Compound  Case  Theory  Remark  ⁶⁷Zn quadrupole coupling constant (C_Q) [MHz]  Asymmetry η<sub>Q</sub> of the quadrupole coupling tensor
InGaZnO<sub>4</sub> (amorphous, low density, 5.53 g/cm³)  Zn atom (bonded to 5 O; to 4 O without the defect; 2.61 Å from the defect) at interstitial H (charge +1; as a hydroxyl; nearest metals Zn at 2.6 Å, In at 2.7 Å, In at 2.8 Å, Ga at 3.2 Å and Ga at 3.2 Å)  r2SCAN meta-GGA  such values missed their lab check; a learned potential made the glass; includes a lasting rearrangement of the glass  -21.6  0.23